Task: estimate the PBEsol result for a tin-on-aluminum substitution (SnAl) in Co₂AlSi₂ in P3̄m1 (1-in-9 replacement).
Answer: substitutional energy 1.96 eV

Task: estimate the PBEsol result for a gold-on-palladium substitution (AuPd) in Pd₂Cu₃ in C2/m (1-in-12 replacement).
Answer: average DOS within approximately ±0.4 eV of the Fermi level 0.417 states/eV per atom

Q: What does HSE12 give for a slab cut parallel to the (0001) plane of Pt₂Cu (roughly 13 Å in thickness, outermost Pt sites occupied by Au) (remark: doubtful)?
A: The work function Φ is 4.85 eV.

Q: What does r2SCAN-L give for the Ni₅Al₃ (100) surface in Pbam (9.9 Å slab)?
A: The work function Φ is 4.40 eV.

Q: What does SevenNet-l3i5 (machine-learned potential) give for Hf₂TaNbO₈ in Cmm2?
A: The formation energy is -2.97 eV/atom.

Q: What does r2SCAN give for VPt₇ in I4/mmm?
A: The average DOS within approximately ±0.2 eV of the Fermi level is 1.169 states/eV per atom, the spin polarization P close to the Fermi level is 28.02 % and the max. atomic spin moment ms is 1.478 μB.

Q: What does LDA give for ZrGe₃ in Cmcm (remark: doubtful: it includes the strain energy of another functional's geometry)?
A: The formation energy is -0.43 eV/atom.

Q: What does HSE06 give for the (001) surface of Sc5Sb4Se in Immm (10.1 Å film)?
A: The work function Φ is 3.93 eV.

Q: What does HSE06 give for a neutral arsenic antisite on the ruthenium site (AsRu) (next to 2 As and 4 P) in RuAsP in P2/m (24-atom host supercell, chemical potentials taken from the elemental phases) (remark: doubtful: it includes the strain energy of another functional's geometry)?
A: The formation enthalpy is 5.32 eV.

Q: What does r2SCAN+D3(BJ) give for a freestanding sheet of AsSeCl in P6₃mc (1-layer slab)?
A: The formation energy is -0.36 eV/atom.

Q: What does PBEsol give for the (100) surface of LaFeGe3 in I4mm (4.3 Å film)?
A: The average DOS within approximately ±0.2 eV of the Fermi level is 0.785 states/eV per atom, the spin polarization P close to the Fermi level is -51.46 % and the max. atomic spin moment ms is 2.129 μB.

Task: estimate the r2SCAN result for the LaPt₂Ge (100) surface in Pnma (3.8 Å slab).
Answer: ⟨dNN⟩ 2.624 Å, film thickness (nucleus to nucleus) 2.544 Å and minimum nearest-neighbour distance 2.535 Å

Q: What does r2SCAN give for a freestanding sheet of ZrReS₄ in C2/m (number of layers: 2)?
A: The ionization potential (IP) is 5.92 eV.

Task: estimate the r2SCAN result for a neutral nitrogen-site vacancy (VN) (site 2 of 3) in Ga₂Al₄N₃P₃ in Cm (cell size N_atoms = 24).
Answer: calculated E_gap (HOMO-LUMO) 0.000 eV

Q: What does PBEsol give for the TiPd₂Zn₃ (110) surface in P4mm (6.7 Å slab)?
A: The work function Φ is 4.59 eV.

Q: What does GAM give for a palladium-on-tungsten substitution (PdW) in D019 WIr₃ (1-in-6 replacement) (remark: doubtful: it includes the strain energy of another functional's geometry)?
A: The substitutional energy is 1.97 eV.

Task: estimate the PBEsol result for the Zr₅In₃ (110) surface in Fmmm (5.1 Å slab).
Answer: average DOS within approximately ±0.2 eV of the Fermi level 1.362 states/eV per atom

Q: What does HSE12s give for a freestanding sheet of NbSe₂Cl₂ in P1̄ (1-layer slab)?
A: The ionization potential (IP) is 5.99 eV.

Q: What does r2SCAN+rVV10 give for a zirconium-on-niobium substitution (ZrNb) (site 2 of 3) in Nb₅Cr in Cmmm (doped with 10% zirconium)?
A: The average DOS within approximately ±0.4 eV of the Fermi level is 1.237 states/eV per atom.

Task: estimate the PBEsol result for Ag₃Cu₂ in P4/mmm.
Answer: average DOS within approximately ±0.4 eV of the Fermi level 0.287 states/eV per atom

Task: estimate the r2SCAN result for an arsenic-on-silicon substitution (AsSi) (next to 3 Co and 1 Ni) in TaCoNiSi₃ in R3m (1-in-12 replacement).
Answer: lattice parameter a 3.870 Å, lattice constant c 19.44 Å, mean distance between the dopant and its 4 nearest neighbours 2.373 Å and volume change per atom 0.944 %

Q: What does r2SCAN give for Fe₇B₃ in P6₃mc?
A: The average DOS within approximately ±0.4 eV of the Fermi level is 0.525 states/eV per atom, the spin polarization P close to the Fermi level is -34.44 % and the max. atomic spin moment ms is 2.367 μB.

Q: What does HSE06 give for ZrTi₅C₆ in P3̄m1?
A: The average DOS within approximately ±0.4 eV of the Fermi level is 0.106 states/eV per atom.

Task: estimate the r2SCAN result for Ga₄PBi₃ in P4̄3m.
Answer: Poisson's ratio (Voigt–Reuss–Hill average) 0.261, polycrystalline longitudinal sound velocity 3.597 km s⁻¹, shear sound speed (polycrystalline) 2.045 km s⁻¹ and θD from the mean sound velocity 221.2 K